Sc adatom on a free-standing 1T-PtSe2 monolayer with a nearest-neighbour Se divacancy across the layer, one vacancy in the top and one in the bottom face by HSE06+rVV10 on r2SCAN+rVV10 geometries (remark: not checked against measurements; may not be converged; leaving the opening costs more; a lower state that displaces an atom of the sheet isn't counted) -> trans-sheet penetration energy barrier measured from the deepest adsorption or binding site 0.60 eV
intermediate species in the gas-phase formation of Rh(SiHCl2)Cl2 from RhCl3 and SiHCl via insertion, singlet state, old and new bonds both present by PW6B95-D3(BJ)//ωB97X-D3(BJ) (remark: not checked against measurements; a ground state's spin is unsure) -> ΔH_298 with respect to the isolated reactants -374.0 kJ mol⁻¹